DFT results

NiCo$_{2}$Fe in #123 was studied in PBE, where its DOS within ~0.2 eV of E$_{F}$ equals 0.902 states/eV per atom, its average Fermi velocity equals 3.223 10⁵ m/s, its spin polarisation near the Fermi level equals -68.52 % and its max. atomic spin moment m$_{s}$ equals 2.707 μ_B.
Sn$_{2}$NiCu$_{5}$ in #25 (uniaxially strained by +0.8% along [010]) was studied in SevenNet-0 (machine-learned potential), where its volume per atom equals 14.1 Å³/atom.
Within PET-OMAD-S (machine-learned potential), CuScSTe in #25 is found to have a volume per atom of 20.7 Å³/atom.
Within WC, half-Heusler LuNiSb in F-43m is found to have a theoretical VBM–CBM gap of 0.19 eV.
Within MACE-MPA-0 (machine-learned potential), BaPtBi in P-6m2 (at 2 GPa) is found to have a volume per atom of 30.3 Å³/atom.
Within r²SCAN0, zinc silicon nitride (ZnSiN$_{2}$) in #156 (at p = 3 GPa) is found to have a theoretical VBM–CBM gap of 2.93 eV.
Within GFN1-xTB (tight binding), ordered Sn$_{0.5}$Ge$_{0.5}$ in #216 (biaxial ε$_{∥}$ = +1.5%, (001) plane) is found to have a volume per atom of 28.6 Å³/atom.
NbSF$_{2}$ in #123 (biaxial ε$_{∥}$ = -1.5%, (001) plane) was studied in MS2 (remark: doubtful), where its ΔE vs. the undeformed cell equals 8.421 meV/atom.
Within rigid-ion Morse (force field), ordered Sn$_{0.5}$Si$_{0.5}$O$_{2}$ in #216 is found to have a bulk modulus of 97 GPa.
SnCuAg$_{2}$ in #25 was studied in vdW-DF-cx, where its DOS within ~0.2 eV of E$_{F}$ equals 0.272 states/eV per atom.
ordered Ge$_{0.25}$Si$_{0.75}$ in #31 (biaxial ε$_{∥}$ = -0.75%, (001) plane) was studied in MACE-MPA-0 (machine-learned potential), where its minimum optical phonon frequency ω$_{min}$ at the Γ point (imaginary modes negative) equals 101.3 cm^-1.
Within HSE06, a 2D form of tungsten disulfide (WS$_{2}$) (+1% uniaxial strain along the shortest lattice vector, other dimensions fixed) is found to have a VBM depth below vacuum of 6.09 eV.
Within B3LYP, ScAlO3 in R3c is found to have a theoretical VBM–CBM gap of 6.81 eV.
ordered Mg$_{0.5}$Cd$_{0.5}$F$_{2}$ in #65 (+3% equibiaxial strain in (010), other strain components zero) was studied in HSE06, where its theoretical VBM–CBM gap equals 6.13 eV.
Si$_{2}$GeO$_{6}$ in #21 (at p = 2.5 GPa) was studied in PBEsol, where its volume per atom equals 14.4 Å³/atom.
Within PBEsol, trigonal lithium niobate is found to have an energy relative to the R$\bar{3}$c phase of -26.47 meV/atom.